Relaxed structures from a DFT study of these cases:
- C on O's site with added H near the interface of amorphous HfO2 on amorphous In3GaZn2O8
- C on O's site near the interface of amorphous HfO2 on amorphous In3GaZn2O8

They can include metastable forms and reference structures, such as a clean host or a free molecule. Learned potentials proposed many of the starting structures, and made any amorphous part.

A periodic cell (CGa10HHf40In30O159Zn20, charge -1), relaxed in r2SCAN:
261
Lattice="11 0 0 0 11 0 0 0 26.6804" pbc="T T T"
O 4.332 5.776 0.292
In 1.687 9.328 0.293
O 4.952 0.035 0.528
Ga 0.827 4.118 0.684
O 3.452 8.327 0.709
In 9.602 1.861 0.942
O 10.494 5.437 0.863
Zn 4.982 1.895 1.056
O 0.355 7.862 1.128
O 6.94 5.37 1.394
Zn 6.885 7.512 1.44
O 7.446 9.688 1.451
O 8.834 7.384 1.581
In 9.636 9.429 1.817
O 0.523 2.711 1.922
O 1.933 5.115 1.888
In 4.725 9.596 2.025
O 0.734 10.259 1.977
In 3.663 6.559 2.06
Zn 7.22 0.43 2.28
In 8.822 5.317 2.261
In 1.725 1.039 2.416
O 3.48 2.207 2.381
Zn 5.929 4.127 2.417
Ga 0.718 6.495 2.355
O 9.247 0.445 2.519
O 6.289 2.258 2.579
O 9.01 3.24 2.651
O 5.347 7.694 2.735
Zn 3.022 3.9 3.193
O 3.088 10.487 3.167
O 2.113 7.343 3.257
O 4.602 5.077 3.414
O 5.774 10.748 3.525
O 10.487 5.901 3.595
Zn 4.375 1.06 3.817
In 1.542 9.205 3.848
In 10.87 3.577 3.864
O 10.278 9.094 3.906
Zn 7.732 2.426 3.974
O 7.846 5.668 4.188
O 0.645 1.446 4.316
In 9.959 0.166 4.607
In 5.78 6.62 4.613
In 9.181 7.397 4.619
O 1.828 4.125 4.683
O 7.24 8.164 4.818
O 7.976 0.693 4.964
In 6.566 9.989 5.348
O 3.586 1.736 5.407
O 9.648 3.709 5.492
O 7.004 3.065 5.68
O 3.95 6.963 5.723
Ga 7.997 4.654 5.819
O 1.772 8.828 5.874
In 1.66 2.337 6.102
In 2.61 5.434 6.179
O 6.291 5.503 6.311
O 4.605 9.838 6.25
O 9.794 7.792 6.531
O 10.466 10.814 6.558
Ga 3.419 8.455 6.662
Ga 4.082 0.576 6.814
Zn 5.408 3.51 6.753
In 7.639 1.402 7.015
Zn 0.198 9.037 6.98
H 1.944 10.568 7.034
O 7.383 10.321 7.235
O 5.537 1.538 7.387
O 3.725 4.16 7.4
O 0.987 5.691 7.389
In 10.612 3.969 7.504
O 8.767 5.186 7.48
C 2.456 0.175 7.78
Ga 9.101 6.937 7.944
O 9.247 2.241 8.016
O 1.493 1.25 8.101
Zn 6.396 5.963 8.136
In 10.363 0.406 8.546
O 3.077 7.989 8.47
O 6.34 3.982 8.719
O 7.517 7.484 8.761
O 0.464 9.536 8.913
Zn 1.397 6.678 8.994
In 7.026 9.586 9.109
O 10.357 6.936 9.29
Zn 5.438 1.263 9.375
In 4.329 4.351 9.462
In 2.663 9.887 9.528
O 7.335 1.255 9.625
Zn 2.064 2.001 9.727
In 8.087 3.343 9.668
O 5.035 10.359 9.659
O 10.105 4.176 9.77
O 5.333 6.274 9.771
O 9.025 9.98 9.773
O 4.015 2.378 9.962
O 2.672 5.515 10.167
Ga 10.477 8.686 10.296
O 10.488 1.159 10.492
In 3.735 7.267 10.618
Ga 9.815 5.836 10.781
O 1.316 7.768 10.77
O 2.384 0.42 10.952
In 6.991 6.977 11.04
O 8.018 5.19 11.131
In 8.529 0.556 11.212
O 6.632 8.996 11.188
O 1.641 2.956 11.31
O 9.161 7.591 11.358
O 3.522 9.068 11.544
In 10.591 3 11.629
Ga 5.149 10.059 11.594
O 8.502 2.656 11.752
Zn 0.739 0.319 11.891
In 3.672 1.899 12.066
In 2.054 4.824 12.103
O 10.838 9.606 12.059
O 5.519 0.843 12.242
O 4.027 4.019 12.172
O 10.876 5.196 12.186
O 5.263 6.759 12.464
In 1.384 8.284 12.799
Zn 8.102 4.183 12.903
O 8.091 10.668 13.019
In 9.124 8.76 13.104
O 10.82 1.46 13.175
Ga 4.987 5.116 13.239
O 2.284 6.446 13.457
O 2.681 1.002 13.679
O 5.19 9.816 13.652
O 6.429 4.135 13.763
O 10.688 7.525 13.928
Zn 5.814 7.982 13.936
O 1.222 3.88 13.973
O 7.677 7.638 14.018
Hf 6.385 0.374 14.207
O 9.265 4.596 14.4
Hf 0.075 5.612 14.394
Zn 3.396 10.332 14.389
Zn 9.791 0.683 14.705
Hf 1.194 2.02 14.702
O 2.264 8.745 14.704
O 4.352 5.292 15
O 5.247 1.922 15.057
O 8.088 0.382 15.403
Hf 3.126 6.933 15.392
O 0.487 10.906 15.384
Zn 8.322 6.7 15.522
O 10.432 2.384 15.702
Hf 5.858 3.889 15.734
O 4.894 7.955 15.66
O 1.528 5.816 15.959
O 2.478 2.393 16.236
O 5.83 10.739 16.15
O 7.523 2.788 16.346
O 10.033 5.958 16.261
O 3.11 10.727 16.329
Hf 9.283 3.872 16.409
O 6.993 5.434 16.358
Hf 1.368 9.724 16.676
Hf 4.353 1.224 16.82
O 7.66 7.935 17.018
Hf 5.822 8.916 17.174
Hf 7.81 0.917 17.319
O 4.715 3.395 17.318
O 2.518 7.822 17.32
O 10.81 8.288 17.382
O 0.122 4.09 17.619
Hf 0.64 6.42 17.701
O 9.503 10.68 17.656
Hf 2.003 3.317 17.917
O 8.629 4.629 18.209
O 5.956 1.267 18.293
O 9.227 2.053 18.291
Hf 7.092 6.01 18.325
Hf 9.043 8.806 18.321
O 5.316 7.372 18.405
O 4.512 9.88 18.515
O 7.238 10.022 18.496
O 1.292 10.657 18.483
O 3.373 1.894 18.664
O 2.191 5.163 18.748
O 0.899 2.117 19.129
Hf 10.486 0.549 19.246
O 5.986 4.82 19.332
Hf 3.599 8.136 19.331
Hf 5.25 2.998 19.421
Hf 10.041 3.661 19.443
O 10.674 5.859 19.518
O 8.352 7.181 19.471
O 1.473 7.703 19.731
O 10.006 9.478 19.999
Hf 5.914 10.693 20.015
Hf 2.514 0.665 20.069
O 6.835 2.443 20.492
O 3.626 6.589 20.644
O 4.533 1.035 20.701
O 9.836 1.929 20.729
O 8.718 4.502 20.735
Hf 1.528 5.769 20.653
O 2.737 9.69 20.704
O 5.122 9.041 20.904
O 0.657 0.168 21.009
O 0.493 3.986 21.039
O 4.291 3.69 21.115
Hf 9.296 6.351 21.139
Hf 0.714 9.068 21.181
O 7.363 10.681 21.352
O 2.314 1.918 21.697
O 0.101 6.982 21.886
Hf 7.491 3.48 21.989
Hf 0.338 2.138 22.087
O 8.037 7.633 22.068
Hf 4.412 5.497 22.189
O 6.423 5.204 22.359
O 2.27 5.645 22.535
Hf 4.161 2.153 22.63
Hf 3.928 9.126 22.563
Hf 8.224 9.548 22.641
O 1.975 8.566 22.802
O 10.235 9.411 22.792
O 4.201 0.034 23.079
O 8.86 5.386 23.083
O 4.84 7.355 23.238
O 6.195 2.36 23.25
O 8.898 2.62 23.275
O 4.052 4.064 23.599
O 0.601 0.684 23.724
O 0.452 3.252 23.803
Hf 7.252 6.613 23.777
Hf 1.353 6.884 23.822
O 7.273 8.678 24.229
O 8.617 10.939 24.244
O 3.245 1.86 24.535
Hf 9.751 4.197 24.516
Hf 7.526 1.72 24.688
Hf 10.512 10.257 24.69
O 3.791 9.18 24.786
O 6.135 0.211 24.949
O 10.926 5.918 24.886
O 5.759 5.798 24.972
O 2.811 6.315 25.029
Hf 4.109 0.107 25.22
O 0.579 8.502 25.231
Hf 1.2 1.861 25.293
O 8.06 3.534 25.489
O 8.384 6.335 25.479
Hf 3.864 4.33 25.568
Hf 4.501 7.397 25.569
Hf 7.297 9.899 26.058
O 10.804 0.574 26.213
O 10.612 3.128 26.179
O 9.293 9.173 26.198
O 2.323 0.239 26.298
O 2.176 3.516 26.254
Zn 6.771 4.721 26.281
Hf 10.021 7.147 26.319
O 5.297 3.187 26.364
O 6.05 8.315 26.514
O 7.908 0.99 26.652

A periodic cell (CGa10HHf40In30O159Zn20, charge +1), relaxed in r2SCAN:
261
Lattice="11 0 0 0 11 0 0 0 26.6804" pbc="T T T"
O 7.894 0.989 0.037
O 4.33 5.748 0.302
In 1.67 9.31 0.282
O 4.858 0.074 0.555
Ga 0.83 4.09 0.724
O 3.429 8.315 0.704
O 10.48 5.469 0.87
In 9.638 1.847 0.953
Zn 4.893 1.938 1.024
O 0.253 7.877 1.167
O 6.963 5.407 1.395
O 7.513 9.637 1.402
Zn 6.885 7.576 1.592
In 9.648 9.4 1.85
O 0.492 2.705 1.967
O 1.91 5.072 1.952
In 4.658 9.607 2.031
O 0.748 10.281 1.955
Zn 7.215 0.456 2.069
In 3.644 6.548 2.052
O 8.752 7.433 2.248
In 8.809 5.254 2.307
O 3.441 2.264 2.396
Zn 5.887 4.186 2.384
Ga 0.667 6.455 2.36
O 9.246 0.426 2.494
In 1.734 1.063 2.463
O 6.206 2.299 2.574
O 9.001 3.194 2.741
O 5.278 7.709 2.791
O 2.073 7.329 3.208
O 3.093 10.542 3.211
Zn 2.972 3.913 3.296
O 4.554 5.075 3.435
O 5.845 10.745 3.39
O 10.521 5.763 3.632
Zn 4.592 1.205 3.725
In 1.544 9.212 3.738
Zn 7.626 2.406 3.958
In 10.837 3.568 3.979
O 10.309 9.175 4.026
O 7.799 5.54 4.253
O 0.64 1.487 4.354
In 9.065 7.368 4.456
In 9.929 0.257 4.553
In 5.704 6.558 4.678
O 7.944 0.689 4.931
O 1.827 3.96 4.903
O 7.153 8.061 4.914
In 6.574 9.951 5.22
O 4.026 1.858 5.399
O 7.01 3.026 5.704
O 9.735 3.76 5.709
O 3.858 6.961 5.732
O 1.671 8.787 5.748
Ga 7.96 4.621 5.904
In 1.914 2.158 6.104
O 4.624 9.797 6.088
In 2.563 5.455 6.268
O 6.169 5.399 6.366
O 9.709 7.687 6.424
Zn 10.936 9.099 6.435
H 1.993 10.587 6.447
Zn 5.262 3.385 6.627
Ga 3.332 8.535 6.553
O 10.302 10.878 6.585
Ga 4.216 0.5 6.786
In 7.604 1.35 6.988
O 7.316 10.283 7.148
C 2.324 0.314 7.181
O 3.638 4.109 7.423
O 5.554 1.513 7.514
O 0.943 5.71 7.463
O 8.605 5.266 7.592
In 10.494 4.152 7.7
Ga 9.031 7.036 7.947
O 0.828 2.585 7.998
O 9.002 2.349 8.115
Zn 6.348 5.938 8.172
O 2.863 8.2 8.31
O 1.635 0.105 8.42
In 10.488 0.791 8.419
O 6.231 3.978 8.849
O 7.457 7.555 8.782
Zn 1.441 6.864 8.96
In 7.053 9.719 9.078
O 10.32 7.029 9.301
Zn 5.412 1.308 9.47
Zn 1.983 1.985 9.508
In 4.213 4.41 9.473
O 9.332 9.971 9.534
O 7.277 0.875 9.678
In 7.984 3.416 9.719
In 2.772 9.786 9.704
O 4.865 10.379 9.663
O 10.024 4.256 9.828
O 5.25 6.339 9.818
O 3.905 2.395 9.877
O 2.572 5.712 10.217
Ga 10.346 8.713 10.408
O 10.519 1.18 10.465
O 1.205 8.337 10.53
Ga 9.762 5.886 10.804
O 2.377 0.423 10.945
In 6.993 7.059 10.964
O 6.662 9.1 11.118
In 8.631 0.513 11.196
O 1.627 2.963 11.239
O 7.98 5.25 11.18
In 3.84 7.094 11.162
O 9.128 7.646 11.435
In 10.576 3.027 11.583
Ga 5.169 10.117 11.605
O 8.461 2.647 11.676
O 3.557 9.043 11.674
Zn 0.769 0.382 11.921
In 3.592 1.931 11.978
O 4.042 4.102 12.058
In 2.01 4.8 12.105
O 5.453 0.902 12.235
O 10.858 5.247 12.182
O 10.756 9.717 12.175
O 5.465 6.737 12.56
In 1.383 8.4 12.755
Zn 8.057 4.156 12.893
O 8.078 10.706 12.999
O 2.587 6.627 13.106
O 10.801 1.54 13.154
In 9.144 8.818 13.232
Ga 5.014 5.067 13.253
O 2.65 1.038 13.642
O 5.233 9.853 13.653
O 6.403 4.032 13.782
O 10.766 7.511 13.859
O 1.236 3.95 13.965
Zn 5.879 8.041 14.002
O 7.729 7.716 14.135
Hf 6.387 0.435 14.209
O 9.2 4.573 14.397
Hf 10.974 5.595 14.38
Zn 3.408 10.384 14.355
Zn 9.804 0.726 14.695
Hf 1.2 2.057 14.702
O 2.273 8.778 14.656
O 4.326 5.304 14.971
O 5.209 1.924 15.093
Hf 3.153 7.01 15.346
O 8.103 0.415 15.384
O 0.505 10.943 15.36
Zn 8.289 6.689 15.598
O 10.443 2.416 15.681
O 4.911 7.982 15.676
Hf 5.825 3.888 15.772
O 1.499 5.934 15.813
O 2.476 2.391 16.232
O 10.009 5.944 16.247
O 5.874 10.754 16.157
O 3.127 10.716 16.3
O 7.497 2.793 16.361
Hf 9.264 3.856 16.431
O 6.947 5.442 16.389
Hf 1.37 9.742 16.667
Hf 4.361 1.193 16.849
O 7.667 7.935 17.061
Hf 5.846 8.94 17.202
Hf 7.819 0.911 17.314
O 4.679 3.408 17.348
O 2.533 7.834 17.27
O 10.822 8.285 17.36
O 0.162 4.113 17.586
O 9.518 10.68 17.65
Hf 0.67 6.416 17.65
Hf 2.043 3.315 17.921
O 9.256 2.075 18.248
O 8.64 4.643 18.215
O 5.973 1.272 18.299
Hf 9.07 8.804 18.334
Hf 7.089 6.02 18.36
O 5.33 7.386 18.416
O 4.529 9.912 18.511
O 7.263 10.034 18.511
O 1.309 10.666 18.467
O 3.385 1.872 18.668
O 2.216 5.194 18.694
O 0.912 2.131 19.121
Hf 10.506 0.56 19.231
Hf 3.62 8.155 19.337
Hf 5.266 2.989 19.433
Hf 10.076 3.673 19.429
O 6.001 4.816 19.372
O 10.701 5.869 19.491
O 8.373 7.181 19.49
O 1.504 7.718 19.71
O 10.035 9.482 19.997
Hf 5.947 10.714 20.034
Hf 2.535 0.661 20.083
O 6.852 2.407 20.498
Hf 1.559 5.775 20.614
O 3.651 6.593 20.624
O 4.549 1.037 20.712
O 9.849 1.94 20.711
O 8.749 4.488 20.741
O 2.757 9.694 20.706
O 5.143 9.049 20.893
O 0.67 0.173 20.999
O 0.523 3.992 21.02
O 4.296 3.671 21.11
Hf 9.332 6.337 21.133
Hf 0.738 9.068 21.174
O 7.386 10.668 21.38
O 2.331 1.911 21.71
O 0.144 6.978 21.866
Hf 7.531 3.438 21.987
Hf 0.355 2.133 22.075
O 8.068 7.606 22.078
Hf 4.452 5.484 22.158
O 6.46 5.16 22.368
O 2.313 5.616 22.496
Hf 4.182 2.15 22.639
Hf 3.968 9.114 22.567
Hf 8.244 9.519 22.652
O 2.013 8.56 22.794
O 10.254 9.398 22.795
O 4.222 0.03 23.087
O 8.897 5.362 23.094
O 4.871 7.326 23.219
O 6.224 2.327 23.264
O 8.924 2.58 23.294
O 4.091 4.066 23.59
O 0.603 0.674 23.711
O 0.475 3.232 23.803
Hf 7.286 6.569 23.775
Hf 1.425 6.857 23.769
O 7.279 8.629 24.232
O 8.626 10.893 24.288
Hf 9.767 4.156 24.509
O 3.273 1.873 24.556
Hf 7.528 1.695 24.716
Hf 10.543 10.246 24.684
O 10.994 5.881 24.828
O 3.853 9.152 24.776
O 6.157 0.172 25.001
O 5.806 5.796 24.991
O 2.854 6.284 25.012
Hf 4.119 0.089 25.217
O 0.621 8.461 25.215
Hf 1.214 1.852 25.284
O 8.076 3.514 25.497
O 8.454 6.334 25.501
Hf 3.858 4.311 25.555
Hf 4.542 7.374 25.573
Hf 7.342 9.812 26.029
O 2.285 0.174 26.2
O 10.787 0.579 26.2
O 10.631 3.139 26.2
Hf 10.145 7.1 26.204
O 9.334 9.083 26.2
O 2.183 3.498 26.284
Zn 6.791 4.708 26.296
O 5.322 3.199 26.354
O 6.069 8.278 26.563

A periodic cell (CGa10HHf40In30O159Zn20, charge +2, net moment 1 μB), relaxed in r2SCAN:
261
Lattice="11 0 0 0 11 0 0 0 26.6804" pbc="T T T"
O 7.907 0.995 0.033
In 1.699 9.271 0.242
O 4.343 5.771 0.329
O 5.04 0.026 0.536
Ga 0.864 4.108 0.75
O 3.459 8.321 0.741
Zn 5.086 1.921 0.933
O 10.526 5.422 0.913
In 9.658 1.855 0.952
O 0.368 7.84 1.141
O 6.968 5.36 1.424
O 7.501 9.641 1.446
Zn 6.898 7.509 1.467
O 8.851 7.36 1.621
In 9.654 9.422 1.806
In 1.924 1.003 1.925
O 0.564 2.652 1.94
O 0.749 10.258 1.925
O 1.941 5.082 2.014
In 4.728 9.59 2.021
Zn 7.267 0.433 2.138
In 3.654 6.563 2.093
O 3.548 2.288 2.189
In 8.847 5.307 2.3
Zn 5.911 4.152 2.421
Ga 0.72 6.492 2.401
O 9.272 0.454 2.518
O 6.309 2.274 2.542
O 9.064 3.238 2.74
O 5.355 7.705 2.778
O 3.131 10.623 3.12
Zn 3.105 3.858 3.263
O 2.107 7.397 3.27
O 4.612 5.111 3.435
O 5.851 10.731 3.445
Zn 4.651 1.224 3.593
O 10.502 5.886 3.654
In 1.55 9.312 3.72
Zn 7.727 2.382 3.934
In 10.872 3.519 3.928
O 10.252 9.113 3.898
O 7.855 5.676 4.236
O 0.661 1.435 4.343
In 9.956 0.166 4.589
In 5.747 6.614 4.646
In 9.181 7.414 4.624
O 1.796 3.992 4.811
O 4.145 2.464 4.927
O 7.972 0.695 4.951
O 7.22 8.125 4.971
In 6.532 9.998 5.277
In 2.262 2.031 5.519
O 7.06 3.067 5.645
O 9.744 3.795 5.655
O 3.816 6.919 5.679
Ga 7.954 4.678 5.836
O 1.712 9.077 5.766
In 2.571 5.373 6.241
O 4.532 9.816 6.208
O 6.159 5.411 6.316
Zn 5.216 3.401 6.403
O 9.881 7.751 6.539
Ga 3.284 8.458 6.515
O 10.322 10.846 6.587
H 1.671 10.901 6.76
Zn 0.177 9.114 6.938
In 7.584 1.446 6.962
O 7.288 10.379 7.177
C 2.239 0.669 7.29
Ga 4.245 0.198 7.418
O 5.461 1.577 7.368
O 3.662 4.067 7.404
O 8.591 5.312 7.529
O 0.986 5.404 7.544
In 10.366 4.105 7.652
O 1.413 1.44 8.046
Ga 9.041 7.064 7.962
O 9.152 2.303 8.074
Zn 6.39 5.894 8.146
O 2.811 8.033 8.266
In 10.249 0.436 8.551
O 7.437 7.547 8.743
O 6.299 3.95 8.846
O 0.506 9.677 8.868
Zn 1.428 6.665 9.01
In 6.943 9.697 9.037
O 4.676 10.466 9.11
O 10.354 6.979 9.291
Zn 5.465 1.455 9.441
In 4.272 4.408 9.405
O 7.282 1.064 9.642
Zn 2.068 1.982 9.729
In 2.556 9.603 9.678
O 9.018 9.956 9.724
In 8.015 3.339 9.763
O 10.052 4.199 9.803
O 5.248 6.326 9.803
O 3.967 2.43 9.992
O 2.625 5.55 10.226
Ga 10.468 8.747 10.265
O 10.447 1.176 10.487
O 1.328 7.949 10.724
O 2.328 0.345 10.796
Ga 9.774 5.877 10.801
In 6.982 7.042 10.94
O 6.44 9.089 10.979
In 3.782 7.063 11.143
In 8.533 0.503 11.247
O 7.996 5.223 11.162
O 1.601 2.896 11.332
O 9.1 7.64 11.344
O 3.585 9.067 11.558
In 10.541 2.989 11.671
O 8.438 2.63 11.752
Ga 5.133 10.037 11.825
Zn 0.754 0.343 11.895
In 3.645 1.924 12.076
In 2.009 4.764 12.147
O 10.798 9.637 12.066
O 5.455 0.829 12.212
O 4.005 4.036 12.205
O 10.845 5.195 12.181
O 5.441 6.737 12.544
In 1.335 8.29 12.815
Zn 8.027 4.193 12.909
O 7.988 10.596 12.998
O 2.631 6.572 13.15
In 9.135 8.757 13.138
O 10.778 1.448 13.18
Ga 4.985 5.09 13.3
O 2.602 0.946 13.591
O 5.204 9.802 13.734
O 6.385 4.052 13.802
O 10.703 7.455 13.87
O 1.192 3.891 13.976
O 7.73 7.659 14.098
Zn 5.88 7.96 14.067
Hf 6.387 0.4 14.291
O 9.2 4.509 14.413
Hf 10.949 5.543 14.41
Zn 3.352 10.343 14.419
Hf 1.178 1.999 14.729
O 2.249 8.729 14.67
Zn 9.812 0.666 14.766
O 4.332 5.303 15.033
O 5.186 1.897 15.082
O 8.097 0.381 15.406
Hf 3.135 6.979 15.396
O 0.514 10.903 15.389
Zn 8.289 6.701 15.614
O 10.441 2.378 15.708
O 4.892 7.968 15.712
Hf 5.822 3.877 15.79
O 1.476 5.894 15.831
O 2.463 2.365 16.236
O 5.862 10.749 16.194
O 9.985 5.918 16.26
O 3.111 10.695 16.336
O 7.477 2.757 16.367
O 6.952 5.425 16.394
Hf 9.242 3.825 16.459
Hf 1.353 9.707 16.733
Hf 4.34 1.19 16.878
O 7.645 7.933 17.066
Hf 5.82 8.923 17.245
O 4.665 3.379 17.35
O 2.495 7.819 17.286
Hf 7.798 0.897 17.353
O 10.796 8.267 17.387
O 0.135 4.1 17.601
Hf 0.642 6.392 17.675
O 9.498 10.677 17.671
Hf 2.015 3.307 17.929
O 8.621 4.634 18.226
O 5.951 1.263 18.33
O 9.229 2.075 18.263
Hf 7.076 6.011 18.37
Hf 9.046 8.8 18.36
O 5.311 7.381 18.451
O 4.501 9.906 18.536
O 7.237 10.025 18.536
O 1.284 10.657 18.501
O 3.359 1.867 18.683
O 2.185 5.177 18.716
O 0.891 2.128 19.136
Hf 10.48 0.561 19.26
O 5.973 4.81 19.356
Hf 3.612 8.154 19.404
Hf 5.24 2.992 19.462
Hf 10.051 3.68 19.456
O 10.68 5.874 19.509
O 8.344 7.183 19.503
O 1.498 7.724 19.748
O 10.009 9.486 20.015
Hf 2.504 0.674 20.113
Hf 5.907 10.709 20.059
O 6.831 2.435 20.515
O 4.522 1.045 20.737
O 9.823 1.948 20.724
O 8.72 4.51 20.747
Hf 1.532 5.783 20.653
O 3.629 6.571 20.657
O 2.726 9.711 20.748
O 5.09 9.04 20.918
O 0.637 0.185 21.023
O 0.495 3.996 21.04
O 4.285 3.692 21.145
Hf 9.298 6.357 21.161
Hf 0.708 9.075 21.208
O 7.347 10.681 21.39
O 2.303 1.928 21.727
O 0.107 6.991 21.886
Hf 7.493 3.483 22.004
Hf 0.323 2.148 22.095
O 8.039 7.638 22.095
Hf 4.405 5.499 22.22
O 6.419 5.211 22.381
O 2.263 5.647 22.542
Hf 3.91 9.141 22.603
Hf 4.157 2.159 22.661
Hf 8.214 9.551 22.675
O 1.966 8.57 22.829
O 10.226 9.421 22.81
O 4.215 0.038 23.119
O 8.863 5.39 23.099
O 6.194 2.373 23.271
O 8.892 2.627 23.302
O 4.812 7.379 23.273
O 4.03 4.064 23.622
O 0.606 0.692 23.733
O 0.451 3.267 23.813
Hf 7.257 6.607 23.793
Hf 1.357 6.876 23.834
O 7.268 8.668 24.26
O 8.605 10.946 24.288
Hf 9.745 4.212 24.544
O 3.224 1.842 24.563
Hf 7.509 1.746 24.719
Hf 10.507 10.267 24.698
O 10.926 5.928 24.909
O 3.736 9.203 24.852
O 6.134 0.216 24.963
O 5.752 5.811 24.987
O 2.811 6.318 25.056
O 0.59 8.514 25.235
Hf 4.128 0.118 25.256
Hf 1.19 1.915 25.268
O 8.093 3.528 25.539
O 8.384 6.299 25.511
Hf 3.882 4.343 25.588
Hf 4.499 7.401 25.59
Hf 7.3 9.882 26.064
O 10.852 0.584 26.217
O 10.637 3.145 26.203
O 9.307 9.157 26.203
O 5.378 3.184 26.25
O 2.196 3.528 26.288
Zn 6.816 4.766 26.286
Hf 10.024 7.13 26.349
O 2.384 0.314 26.494
O 6.043 8.315 26.546
